Computed values

Q: What does transition-state theory on r2SCAN+rVV10 give for tris(dimethylamino)silane adsorbed on a-SiO₂ (4.1 OH/nm²) (simulation cell cross-section 1.45 nm²) (remark: not checked against measurements; one patch of a glass that a learned potential made; the slab has a lower form)?
A: The Arrhenius parameter Ea of molecular desorption at 250 °C is 1.15 eV, the log10 of the prefactor of molecular desorption in s⁻¹ at 250 °C is 19.8, the decadic logarithm of the molecular desorption rate constant in s⁻¹ at 150 °C is 6.1, the decadic logarithm of the molecular desorption rate constant in s⁻¹ at 250 °C is 8.7, the decadic logarithm of the molecular desorption rate constant in s⁻¹ at 350 °C is 10.5 and the decadic logarithm of the molecular desorption rate constant in s⁻¹ at 450 °C is 11.7.